DFT-LDA run on Mg3ZnO4 in P4/mmm, tetragonal, at a pressure of 10 GPa finished: volume = 8.7 A^3/atom
GGA-PBE run on rutile vanadium dioxide in P42/mnm, tetragonal, -3.6% [001] uniaxial strain, lateral dimensions fixed finished: mean nearest-neighbor separation = 1.901 Å, shortest O–neighbor distance in the first coordination shell = 1.901 Å, d_max from O to its first coordination shell = 1.927 Å
GGA-PBEsol run on Pb2AlTaO6 in P4/mmm, tetragonal finished: ΔEf = -2.31 eV per atom
r2SCAN meta-GGA run on yttrium niobate in P21, monoclinic, (001)-plane biaxial strain: -3% finished: cell parameter a = 5.038 Å, lattice parameter b = 5.038 Å, lattice constant c = 5.502 Å, ρ_calc = 5.878 g/cm^3, mean nearest-neighbor separation = 2.011 Å, d_max from O to its first coordination shell = 2.423 Å; vs expt.: unstrained YNbO4 (C2/c): density = 5.52 g/cm³